Simulation summary

r²SCAN+rVV10 predicts that the (111) face of Mo2MnB2 in No. 127 has a surface energy of 3.74 J/m².

r²SCAN+D4 gives the (101) face of Au3AsSe4 in No. 121 a work function of 5.01 eV.

r2SCAN predicts that Nb3In6Si in No. 12 has an energy of formation of -0.13 eV per atom.

r2SCAN gives ZnAl2SiO6 in P-31m a density of 4.05 g/cm³, an energy above competing phases of 206 meV/atom and a cohesive energy of 5.77 eV/atom.

r²SCAN+rVV10 gives Zr2Te5 in No. 12 a density of 6.02 g/cm³, an energy above competing phases of 26 meV/atom, a cohesive energy of 4.40 eV/atom and a states at Fermi level of 0.05 per eV per atom.

r²SCAN+U gives NbWO4 in No. 13 a density of 7.96 g/cm³ and an energy above competing phases of 38 meV/atom.

r2SCAN gives Ti6MnSn2 in No. 189 a volume of 17.6 Å³ per atom.

r²SCAN+rVV10 predicts that La2ZnRhSe6 in No. 14 has a density of 6.72 g/cm³, an energy above competing phases of 59 meV/atom and a cohesive energy of 4.66 eV/atom.

r2SCAN predicts that Mg2InO4 in No. 8 (remark: the magnetic order is undecided) has a net moment of 0.02 μB per atom.

r2SCAN predicts that NaMgSb in F-43m has a density of 3.36 g/cm³, an energy above competing phases of 68 meV/atom and a cohesive energy of 2.37 eV/atom.

r²SCAN+rVV10 gives CoMo6Te6 in No. 12 an energy of formation of -0.20 eV per atom.

r²SCAN+U predicts that LiMnFeO3 in No. 8 has a volume of 11.8 Å³ per atom.

r2SCAN gives YSn in No. 63 a shear modulus of 37 GPa and a Young's modulus of 95 GPa.

r²SCAN+U predicts that FePO4 in No. 109 has an energy of formation of -1.81 eV per atom. Experiment gives FePO4 (phase not stated) a formation enthalpy of -299.6 kcal/mol (298 K).

r2SCAN gives MnAu6Zn in No. 8 a net moment of 0.00 μB per atom.

a learned potential, on a structure that the potential relaxed and DFT didn't gives FePd6AlB in No. 146 a volume by a learned potential, on a structure that it relaxed and DFT didn't of 13.74 Å³ per atom, a formation energy by a learned potential, on a structure that it relaxed and DFT didn't of -0.399 eV per atom and an energy above rivals by a learned potential, on a structure that it relaxed and DFT didn't of 57 meV per atom.